{"formula": "hydroxylated wurtzite ZnO(10-10) bearing terminal OH, bridging OH and H2O at 3.0, 3.0 and 3.0 per nm² respectively", "case": "S atom (in C2H5S; bonded to C, and to Zn of the surface; accepting 2 H bonds from O) of reacted EtSH (split into C2H5S (on Zn) and H2O (with OH from the slab, with no bond to the surface)), surface coverage 0.75 nm⁻²", "xc": "r2SCAN ΔSCF on r2SCAN+rVV10 geometries", "remark": "not checked against measurements; other products may be lower", "S 2p3/2 CLS (ref. S bonded to H and C in EtSH gas) [eV]": -2.98, "initial-state part of the S 2p3/2 shift (relative to S bonded to H and C in gaseous EtSH) [eV]": -0.89, "final-state (screening) part of the S 2p3/2 shift (relative to S bonded to H and C in gaseous EtSH) [eV]": -2.09}
{"formula": "clean m-ZrO2(001)", "case": "S atom (in C2H5S; bonded to C, and to 2 Zr of the surface) of reacted EtSH (split into C2H5S (on Zr) and H (on O)), surface coverage 0.93 nm⁻²", "xc": "HSE06 ΔSCF on r2SCAN+rVV10 geometries", "remark": "not checked against measurements; the surface is metastable, as it has a lower form; other products may be lower", "S 2p3/2 CLS (ref. S bonded to H and C in EtSH gas) [eV]": -2.03}
{"formula": "bare β-Si3N4 (10-10) surface", "case": "S atom (bonded to 2 H, and to Si of the surface) of intact adsorbed H2S, surface coverage 0.76 nm⁻²", "xc": "PBEsol ΔSCF on r2SCAN+rVV10 geometries", "remark": "not checked against measurements; less sure, as electrons probably drifted into a level that the hole pulls down", "S 2p3/2 BE shift from S with 2 bonded H neighbors in H2S vapor [eV]": 1.67}